First-principles data

r2SCAN run on Co2Au2TeO6 (C2/m, monoclinic), under biaxial strain of +3% in the (010) plane finished: magnetization M = 0.55 Bohr magnetons per atom